At the DFT-PBEsol level, FeNi4Cu2 [C2/m] shows a formation energy per atom of 0.0 eV per atom. At the DFT-PBEsol level, Hg2SiTe4 [Aem2] shows a formation energy per atom of -0.1 eV per atom.